According to DFT (r2SCAN), Zr5C3As2 [R-3m] has a theoretical density of 6.76 g cm⁻³, a decomposition energy (negative if stable) of 16 meV per atom, an E<sub>coh</sub> of 6.81 eV/atom and an electronic DOS g(E<sub>F</sub>) of 0.41 per eV per atom. At the DFT (r2SCAN) level, Sr<sub>2</sub>In<sub>3</sub>GaAs<sub>4</sub> [P3m1] shows a theoretical density of 5.37 g cm⁻³, a decomposition energy (negative if stable) of 15 meV per atom and an E<sub>coh</sub> of 3.30 eV/atom. According to DFT (r2SCAN), Hf6Co23 [Fm-3m] has a theoretical density of 10.88 g cm⁻³, a decomposition energy (negative if stable) of -24 meV per atom, an E<sub>coh</sub> of 5.27 eV/atom and an electronic DOS g(E<sub>F</sub>) of 0.68 per eV per atom. At the DFT (r2SCAN) level, Tm<sub>6</sub>TaO<sub>12</sub> [R-3] shows a theoretical density of 9.42 g cm⁻³, a decomposition energy (negative if stable) of 19 meV per atom and an electronic DOS g(E<sub>F</sub>) of 0.43 per eV per atom. According to r2SCAN+rVV10, CsPrCdS<sub>3</sub> [Cmcm] has a theoretical density of 4.46 g cm⁻³. At the r2SCAN+U level, Nd2Mn2O7 [Fd-3m] shows a theoretical density of 6.44 g cm⁻³ and a decomposition energy (negative if stable) of 22 meV per atom. According to rev-vdW-DF2, BaIn2Se2 [R-3m] has a theoretical density of 5.47 g cm⁻³ and a decomposition energy (negative if stable) of 23 meV per atom. According to BEEF-vdW, Ba<sub>2</sub>Bi<sub>6</sub>O<sub>8</sub>Se<sub>3</sub> [P-4m2] has a theoretical density of 7.24 g cm⁻³.